Li on Hg's site in HgCd3Te4 [P-4m2] was studied in DFT-HSE06 (remark: further charges may be stable), where its (-1/+1) charge transition level above the VBM equals 0.04 eV and its (-1/+1) charge transition level below the CBM equals 1.08 eV.